Calculated properties

Compound; System; Method; Remark; ¹⁷O quadrupole coupling C_Q (eQV_zz/h) [MHz]
low-density a-InGaZnO₄ model with ρ = 5.53 g·cm⁻³; "O atom (bonded to 3 In and 1 Zn; 3.68 Å from the defect) at an O vacancy (charge +2; the missing O was bonded to 3 In and 1 Ga; nearest metals Ga at 2.1 Å, In at 2.4 Å, In at 2.4 Å, In at 2.6 Å and In at 3.1 Å)"; LAK on r2SCAN geometries; "such values missed their lab check; a learned potential made the glass"; -0.96